When intermetallic VW₂Mo₅ (I4/mmm) is calculated with r2SCAN, the volume is 15.4 Å³ per atom. We ran r²SCAN+rVV10 on the barium bismuth sulfide Ba₂Bi₂S₅ (C2/m) and found that its energy above hull is 90 meV/atom, its cohesive energy is 4.07 eV/atom, its density is 5.27 g/cm³ and its formation energy with spin-orbit coupling is -1.222 eV/atom. We ran r2SCAN on the lithium europium germanide Li₂EuGe (Pmmn) and found that its volume is 22.0 Å³ per atom. We ran r²SCAN+rVV10 on Fr₂PoS₂ (Cmc2₁) and found that its mean Bader charge (Fr) is 0.78 e, its mean Bader charge (Po) is 0.48 e and its mean Bader charge (S) is -1.02 e. We ran r²SCAN+rVV10 on Y6SbTe5 (C2/m) and found that its computed band gap with spin-orbit coupling is 0.00 eV. When Hf3Ga3Al (Cmcm) is calculated with r2SCAN, the volume is 17.9 Å³ per atom. We ran r2SCAN on the strontium platinum copper phosphide Sr₂PtCuP₂ (P6̄m2) and found that its field gradient Vzz (Sr) is -3.40 ×10²¹ V/m², its field gradient's asymmetry (Sr) is 0.00, its quadrupole coupling size (Sr) is 25.1 MHz, its highest NQR line (Sr) is 4.18 MHz, its field gradient Vzz (Cu) is 10.3 ×10²¹ V/m² and its field gradient's asymmetry (Cu) is 0.00. We ran r2SCAN on Sc2Rh4Pt2B (I4/mmm) and found that its mean interband ε2 from 800 to 2500 nm is 30. When intermetallic Sr₂MgAg (Amm2) is calculated with r2SCAN, the nearest neighbours (Mg–Ag) is 2.82 Å, the nearest neighbours (Sr–Mg) is 3.48 Å and the nearest neighbours (Sr–Ag) is 3.52 Å. When the yttrium palladium platinum silicide Y₂Pd₃PtSi₄ (P4̄m2) is calculated with r2SCAN, the resistivity times mean free path along worst axis is 20.8 ×10⁻¹⁶ Ω m². When CsRbAs₂P (Fmmm) is calculated with r²SCAN+rVV10, the mean Bader basin volume (Cs) is 41.7 Å³, the mean Bader basin volume (Rb) is 28.7 Å³, the mean Bader basin volume (As) is 35.7 Å³ and the mean Bader basin volume (P) is 34.0 Å³. We ran r2SCAN on intermetallic Hf₄IrPt₃ (Pmm2) and found that its nearest neighbours (Hf–Ir) is 2.66 Å and its nearest neighbours (Hf–Pt) is 2.71 Å. When AgBSe₂ (P1̄) is calculated with r²SCAN+rVV10, the bulk over shear modulus is 1.88, the longitudinal sound speed is 2.48 km/s, the transverse sound speed is 1.39 km/s, the mean sound speed is 1.54 km/s, the Debye temperature is 159 K and the minimum lattice thermal conductivity is 0.35 W/(m K). When intermetallic Ni₂Pt (P1̄) is calculated with HSE06, the computed band gap is 0.00 eV. When the cobalt thorium fluoride CoThF₆ (R3̄) is calculated with HSE06, the computed least direct gap is 5.22 eV and the computed band gap with spin-orbit coupling is 5.19 eV. When the rubidium gadolinium chloride RbGdCl₄ (P1̄) is calculated with r²SCAN+rVV10 shifted to the HSE06 gap, the refractive index at long wavelengths is 1.70, the electronic permittivity is 2.89, the refractive index at 589 nm is 1.72, the birefringence at long wavelengths is 0.033, the birefringence at 589 nm is 0.035 and the Abbe number is 51.